Calculated properties

Task: estimate the HSE06-D3(BJ)//r2SCAN+rVV10 with a CCSD(T) cluster correction result for the etch step (*O)2SiF2 + HF(g) + HF(g) → (*O)SiF3 + *OH + HF(g) (HF breaking the Si-O back bond, with a second HF as the proton's relay) on amorphous SiO2 with 4.1 F per nm² (at the Si that starts bonded to F at 1.56, F at 1.58, O at 1.60 and O at 1.61 Å, whose 1.61 Å bond breaks, 1.45 nm² cell) (remark: not checked against measurements; one patch of a glass that a learned potential made; one site of one small amorphous model; the surface is metastable, as it has a lower form).
Answer: reaction energy from separated reactants to separated products -0.31 eV, ΔE (separated reactants → adsorbed products) -0.75 eV and desorption energy E_des of the volatile product 0.45 eV

Task: estimate the r2SCAN+rVV10 result for the reaction N(g) → N(surface) on N-covered Ru(0001) at a coverage of 5.3 N atoms/nm², starting from the clean surface (0.76 nm² cell) (remark: this method missed its lab check).
Answer: mean energy of reaction for building up this coverage from zero -5.85 eV

Q: What does r²SCAN give for an O atom (bonded to 2 Ga and 1 Zn; to 1 In, 2 Ga and 1 Zn without the defect; 2.46 Å from the defect) at an O vacancy (charge 0; the missing O was bonded to 2 Ga and 2 Zn; nearest metals Ga at 1.5 Å, Zn at 1.8 Å, Zn at 1.9 Å, Ga at 2.4 Å and Zn at 3.5 Å) in a-InGaZnO4 cooled at a rate of 3 × 10¹² K/s (remark: such values missed their lab check; a learned potential made the glass)?
A: The nuclear quadrupole coupling constant C_Q of ¹⁷O is 4.86 MHz and the ηQ is 0.80.

Q: What does GGA-PBEsol give for the band of the symmetric C-H stretch of CH3 bonded to O (3 modes per cell) at the reacting site after the step O-H* + Hf(OMe)4 → O-Hf(OMe)3* + MeOH on hydroxylated α-Al2O3(0001) (15.3 bridging OH/nm²) (1.4 nm² cell) (remark: not checked against measurements; the product may have lower forms; rough, from few k-points)?
A: The per-cell infrared absorption intensity summed over x and y in the surface plane is 250 km/mol.